Simulation summary

crystal & case & method & remark & surface distortion energy [eV] & adsorbate strain energy (distortion/interaction analysis) [eV] & interaction energy (E$_{int}$) of the distorted fragments, adsorbate and surface [eV] & nonlocal dispersion component of E$_{ads}$ [eV] \\
\hline
acetylacetone (enol) adsorbed on AlN(0001), with OH on three in four of the top Al atoms and H2O on the rest & molecularly adsorbed at 1.00 per nm² & r2SCAN+rVV10 & the slab has an unscreened polarization field; the surface is metastable, as it has a lower form & 0.07 & 0.01 & -0.75 & -0.35 \\